Computed values

With PBEsol, we obtain for Ti (Fm-3m) a lattice constant a of 4.049 Å, a density of 4.790 g cm⁻³, a ⟨d_NN⟩ of 2.863 Å and a minimum interatomic distance of 2.863 Å. Experiment gives Ti (fcc, Fm-3m) a = 4.02 Å (film, nanostructure, nanocrystalline, initial growth stage, ion-beam sputtered). Experiment gives Ti (α, hexagonal, P63/mmc) a density of 4.5 g/cm³.

With PBE, we obtain for a neutral As vacancy (V(As)) (site 4 of 4) in monoclinic ordered In0.4Ga0.6P0.2As0.8 (Cm, monoclinic) (30-atom cell) (remark: doubtful) a total spin magnetic moment of the cell of 0.012 μ_B and a maximum site-projected spin moment of 0.001 μ_B.

Calculations on Si substituting for N in Li4NH (I41/a) (1 in 10) with PBEsol yield a theoretical largest eigenvalue gap in the neighborhood of the Fermi level of 0.928 eV and a theoretical HOMO-LUMO gap of 0.282 eV.

Calculations on a neutral Mo vacancy (V(Mo)) in hexagonal ordered W0.5Mo0.5STe (P-6m2, hexagonal) (24-atom cell) with PBE yield a theoretical HOMO-LUMO gap of 0.000 eV.

With PBEsol, we obtain for a neutral Rh vacancy (V(Rh)) in rhombohedral rhodium fluoride (RhF3) (R-3c, rhombohedral) (32-atom cell, Rh-rich) (remark: doubtful: it includes the strain energy of another functional's geometry) an E_f of 3.3 eV.

Calculations on the (11-20) surface plane of rhombohedral barium nitride (Ba2N) (R-3m, rhombohedral) (4.0 Å film) with PBEsol (remark: doubtful) yield a density of electronic states g(E) within roughly 0.2 eV on either side of the Fermi level of 0.255 states/eV per atom.

Calculations on the (010) surface of HfTiSi2 (Pmc21) (5.1 Å film) with LDA (remark: doubtful: it includes the strain energy of another functional's geometry) yield a specific surface energy of 2.8 J/m2.

Calculations on the (11-20) surface plane of rhombohedral bismuth arsenide (BiAs) (R3m, rhombohedral) (16.7 Å film) with HSE06 yield a CBM depth below vacuum of 4.4 eV.

With HSE06@PBE, we obtain for cubic hafnium platinum silicide (HfPtSi) (F-43m, cubic) a theoretical energy gap of 1.5 eV.

Calculations on the (110) surface of Fe3C2 (I4/mmm) (6.0 Å film) with PBE yield a density of electronic states g(E) within roughly 0.2 eV on either side of the Fermi level of 0.712 states/eV per atom, a spin polarisation near the Fermi level of -35.27 % and a maximum site-projected spin moment of 2.114 μ_B.

Calculations on a Sn dopant on an Al site (Sn(Al)) in tetragonal intermetallic Cu3Al (P4/mmm, tetragonal) (1 in 8) with PET-OMat-S (machine-learned potential) yield a substitution energy E_sub of 1.0 eV.

Calculations on a neutral Ti vacancy (V(Ti)) (site 2 of 2) in orthorhombic niobium titanium oxide (NbTi3O8) (Cmmm, orthorhombic) (24-atom cell) with r²SCAN (remark: doubtful: the average over energy may be far from the value at the Fermi level itself, and can even change the other way) yield a density of electronic states g(E) within roughly 0.4 eV on either side of the Fermi level of 0.495 states/eV per atom.